[DFT-PBEsol] HfTi3Al2 intermetallic [P-3m1, No. 164], Ti-site Zr (Zr_Ti) (14-fold site), 16.7% Zr doping: DOS near EF (about ±0.4 eV) = 0.967 states/eV per atom
[MS2] Ca2La2InSnGe4 [P2/m]: DOS near EF (about ±0.4 eV) = 0.382 states/eV per atom